DFT results

Q: What does r2SCAN ΔSCF on r2SCAN+rVV10 geometries give for a surface O atom (bonded to 2 Al, and to Si of the adsorbate; 0.4 Å above the adsorbate-free surface's top heavy atom) beside reacted SiMe3F (split into C2H6FSi (on Al and O) and CH3 (on Al)) on clean α-Al2O3(0001) (surface concentration Γ = 0.73 nm⁻²) (remark: its lab check passed, but had no case like this; other products may be lower)?
A: The core-level O 1s binding energy (from the vacuum level of the adsorbate-free surface, calibrated to one measured line) is 536.88 eV, the core-level O 1s binding-energy shift (relative to the substrate's own line) is 1.54 eV, the initial-state part of the O 1s shift (relative to the substrate's own line) is 1.47 eV and the final-state (screening) part of the O 1s shift (relative to the substrate's own line) is 0.07 eV.

Task: estimate the RPBE on r2SCAN geometries result for 1/3[-12-10](10-11) slip in zirconium [P6_3/mmc] (remark: not checked against measurements).
Answer: unstable stacking fault energy (relaxed only along the normal) 632 mJ/m²